niobium aluminum carbide (Nb$_{3}$Al$_{2}$C) (P4$_{1}$32) by r²SCAN+rVV10 -> shear modulus 126 GPa, Young's modulus 313 GPa
YTiSi (P4/nmm) by DFT-r2SCAN -> largest atomic moment 0.70 μB, magnetisation 0.09 T, size of the spin polarisation at Fermi level 31 %, lead of parallel spins over the best other order 38 meV per magnetic atom
intermetallic MoAl$_{3}$ (Immm), non-spin-polarized by DFT-r2SCAN -> density 4.93 g/cm³, cohesive energy 4.39 eV/atom, states at Fermi level 0.822 per eV per atom
lithium nickel tantalum oxide (Li$_{10}$Ni$_{9}$Ta$_{4}$O$_{24}$) (P1) by DFT-r2SCAN -> largest atomic moment 1.62 μB, magnetisation 0.05 T, lead of parallel spins over the best other order -62 meV per magnetic atom
yttrium nickel tungsten oxide (YNiWO$_{6}$) (Pna2$_{1}$) by r²SCAN+U -> largest atomic moment 1.07 μB, magnetisation 0.11 T, lead of parallel spins over the best other order 2 meV per magnetic atom
LaZnAsO (P6$_{3}$mc) by DFT-r2SCAN -> energy of formation -2.02 eV/atom
lithium hafnium oxide (Li$_{2}$HfO$_{3}$) (Cmmm) by DFT-r2SCAN -> energy of formation -3.00 eV/atom; vs measured: Li2HfO3 (monoclinic, C2/c): formation enthalpy -1774 kJ/mol (298 K)
K$_{16}$ZnO$_{2}$(CN$_{2}$)$_{7}$ (C2/m) by DFT-HSE06 -> calculated band gap 4.20 eV
manganese cobalt silicide (Mn$_{2}$CoSi) (P4/nmm) by DFT-r2SCAN -> largest atomic moment 3.22 μB, magnetisation 0.78 T, size of the spin polarisation at Fermi level 100 %
intermetallic V$_{7}$Mn$_{6}$Fe$_{2}$ (I4/mmm) by DFT-r2SCAN -> volume 13.0 Å³/atom
B8 MgTe by DD-RSH-CAM with spin-orbit coupling -> calculated excess of the least direct gap over the band gap by DD-RSH-CAM 1.38 eV
copper phosphide (CuP$_{15}$) (P$\bar{1}$) by DFT-r2SCAN -> energy of formation -0.03 eV/atom
thallium zirconium telluride (TlZr$_{4}$Te$_{5}$) (P$\bar{6}$m2) by r²SCAN+rVV10 -> energy of formation -0.95 eV/atom
sodium copper telluride (NaCuTe) (I4$_{1}$md) by DFT-r2SCAN -> bulk modulus 41 GPa
MgSi$_{4}$C$_{3}$N$_{2}$ (I$\bar{4}$m2), (001)-oriented surface by r²SCAN+rVV10 (remark: may be polar) -> surface energy 3.98 J/m2
Sr$_{3}$B$_{2}$N$_{4}$ (Pm$\bar{3}$m), (210)-oriented surface by r²SCAN+rVV10 (remark: perhaps lowered by a distortion) -> surface energy 1.29 J/m2
La2IrI2 (R-3m) by DFT-r2SCAN -> volume 36.1 Å³/atom
TiS (P-6m2), (11-22) surface by DFT-r2SCAN -> work function 3.08 eV
zirconium silicide (ZrSi$_{2}$) (Cmcm), (061)-oriented surface by DFT-r2SCAN -> surface energy 1.51 J/m2
cobalt zirconium bromide (CoZr$_{7}$Br$_{6}$) (R$\bar{3}$) by DFT-r2SCAN -> bulk modulus 30 GPa
Tl$_{6}$W$_{2}$TeO$_{18}$ (P321) by r²SCAN+rVV10 (remark: no self-trapped carrier was found) -> electron self-trapping energy 0.00 eV
Cu$_{2}$Si$_{2}$O$_{5}$ (P1) by r²SCAN+U+rVV10 -> net moment 0.00 μB/atom
BSe (C2/m) by r²SCAN+rVV10 -> calculated least direct gap 2.55 eV
ZrCu4Zn (F-43m), (111) surface by DFT-r2SCAN -> surface energy 1.78 J/m2
terbium zirconium nitride (Tb$_{6}$Zr$_{6}$N$_{11}$) (R$\bar{3}$m) by DFT-r2SCAN -> density 8.58 g/cm³, energy above competing phases 13 meV/atom, states at Fermi level 0.26 per eV per atom
Ca$_{3}$HfP$_{2}$Se$_{2}$ (Cmmm) by evGW0 from r²SCAN -> least direct gap by evGW0 0.87 eV
Na$_{2}$ZnSiSe$_{4}$ (I$\bar{4}$2m) by r²SCAN+rVV10 -> density 4.26 g/cm³, energy above competing phases 25 meV/atom, cohesive energy 3.38 eV/atom
bismuth magnesium vanadium oxide (BiMg$_{2}$VO$_{6}$) (Cmcm) by r²SCAN+rVV10 -> energy of formation -2.52 eV/atom
gold aluminum oxide (Au$_{2}$AlO$_{2}$) (P$\bar{3}$m1) by DFT-r2SCAN -> density 12.14 g/cm³, energy above competing phases 64 meV/atom, cohesive energy 4.84 eV/atom, states at Fermi level 0.29 per eV per atom
TaMoC (P3m1), no spin by DFT-r2SCAN -> energy of formation -0.41 eV/atom
La$_{2}$BC (C2/m) by DFT-PBEsol -> energy of formation -0.27 eV/atom
Zr$_{4}$ON$_{3}$ (R$\bar{3}$m) by DFT-r2SCAN -> energy of formation -2.10 eV/atom